Simulation summary

r²SCAN on HSE06 geometries predicts that a complex of F on the O site and Al on the Ti site in anatase titania (space group No. 141) (charge +1, spin 1/2, about C1 symmetry, nucleus: Ti with 6 O at 1.84 to 2.07 Å, 2.07 Å from the atom with the most spin) (remark: a lower, rearranged state exists; in a test radical the isotropic part was over 25% off the all-electron value) has a ⁴⁷Ti Fermi contact term a_iso of 5.00 MHz and a dipolar hyperfine constant T for ⁴⁷Ti (A∥ = a_iso + 2T) of -0.25 MHz.